First-principles data

r2SCAN meta-GGA gives VPd3 in Pm-3m, No. 221 (remark: not the ground state; doubtful) an average DOS within approximately ±0.2 eV of the Fermi level of 0.869 states/eV per atom, an avg. Fermi velocity vF of 2.933 10⁵ m/s and a spin polarization P close to the Fermi level of 61.38 %.
r2SCAN meta-GGA gives SrCd3In6O12Te in R3m, No. 160 a largest normal-mode wavenumber at the simulation cell's Brillouin-zone center of 651.9 1/cm and an enthalpy of mixing ΔH_mix from the I-43m end members Sr4In6O12Te and Cd4In6O12Te of 1.652 meV per atom.